Computed values

reduced-density amorphous InGaZnO₄ (ρ = 5.24 g cm⁻³), In atom (bonded to 5 O; 2.57 Å from the defect) at interstitial H (charge +1; as a hydroxyl; nearest metals Ga at 2.4 Å, In at 2.6 Å, Zn at 3.2 Å, Zn at 3.4 Å and Ga at 3.8 Å) / HSE06 on r2SCAN geometries (remark: such values missed their lab check, which had only other elements; a learned potential made the glass; the structure isn't a minimum in HSE06) / C_Q(¹¹⁵In) 102 MHz